compound, space group, case, functional, remark, result
Rb2NaGaI4, "P2/m, #10", at 4 GPa, B3LYP, -, theoretical minimum vertical band gap 4.145 eV
Ca2PtO4, Cmmm, -, rMS-RPBEl, doubtful, directionally averaged hole effective mass (harmonic mean) 1.856 m_e